First-principles data

PBE predicts that cubic In1 Li2 Lu1 (Fm$\bar{3}$m) has an electronic DOS in a window of about ±0.4 eV centered on the Fermi energy of 0.246 states/eV per atom.

r2SCAN predicts that rhombohedral C2 Cr1 Ti1 (R$\bar{3}$m) has an electronic DOS in a window of about ±0.4 eV centered on the Fermi energy of 0.513 states/eV per atom.

r2SCAN+D3(BJ)-ATM predicts that orthorhombic Mo3 Re1 S8 (Pmm2) has an electronic DOS in a window of about ±0.4 eV centered on the Fermi energy of 0.235 states/eV per atom.

PBE+D3(BJ) gives a bismuth dopant on a tellurium site in orthorhombic CuTe (doped with 25% bismuth) an electronic DOS in a window of about ±0.4 eV centered on the Fermi energy of 0.375 states/eV per atom.

PBE gives ZrN (I4/mmm) (under -3% of biaxial strain in the (001) plane) an electronic DOS in a window of about ±0.4 eV centered on the Fermi energy of 0.304 states/eV per atom.

PBE gives cubic Nb1 Ni1 Si1 (F$\bar{4}$3m) (remark: doubtful) an electronic DOS in a window of about ±0.4 eV centered on the Fermi energy of 0.854 states/eV per atom.

LAK predicts that a phosphorus dopant on a germanium site (site 7 of 8) in monoclinic C1 Ge8 Pb3 (Pm) (doped with 12.5% phosphorus) has an electronic DOS in a window of about ±0.4 eV centered on the Fermi energy of 0.306 states/eV per atom.

PBEsol gives orthorhombic Al2 Co1 Ni2 Ti1 (Amm2) an electronic DOS in a window of about ±0.4 eV centered on the Fermi energy of 0.668 states/eV per atom.

revPBE predicts that an iron dopant on a cobalt site in costibite CoSbS (1-in-8 replacement) (remark: doubtful) has an electronic DOS in a window of about ±0.4 eV centered on the Fermi energy of 0.287 states/eV per atom.

RPBE predicts that a two-dimensional (2D) nanosheet of S1 Se1 V1 has an electronic DOS in a window of about ±0.4 eV centered on the Fermi energy of 0.567 states/eV per atom, a degree of spin polarisation around E$_F$ of 15.89 % and a max. atomic spin moment m$_s$ of 0.786 Bohr magnetons.

revPBE predicts that tetragonal O2 Os1 (P4$_2$/mnm) has an electronic DOS in a window of about ±0.4 eV centered on the Fermi energy of 0.547 states/eV per atom.

PBE predicts that a nitrogen dopant on a sulfur site (site 3 of 3) in trigonal S3 Ta1 Te1 W1 (P3m1) (doped with 16.7% nitrogen) has an electronic DOS in a window of about ±0.4 eV centered on the Fermi energy of 0.322 states/eV per atom.

LAK gives a hafnium dopant on a vanadium site in cubic V$_3$Si (1-in-24 replacement) an electronic DOS in a window of about ±0.4 eV centered on the Fermi energy of 1.105 states/eV per atom.

PBEsol predicts that tetragonal Co1 Hf1 Ni1 Si2 (I$\bar{4}$m2) has an electronic DOS in a window of about ±0.4 eV centered on the Fermi energy of 0.642 states/eV per atom, a degree of spin polarisation around E$_F$ of 0.67 % and a max. atomic spin moment m$_s$ of 0.288 Bohr magnetons.

LDA predicts that a neutral tantalum vacancy defect in tetragonal C3 Nb1 Ta1 Ti1 (I4mm) (30 atoms/cell) has an electronic DOS in a window of about ±0.4 eV centered on the Fermi energy of 0.264 states/eV per atom.

r2SCAN gives Cd substituting for Ir in A15 Ti3Ir (Pm-3n) (25% Cd) an electronic DOS in a window of about ±0.4 eV centered on the Fermi energy of 1.188 states/eV per atom.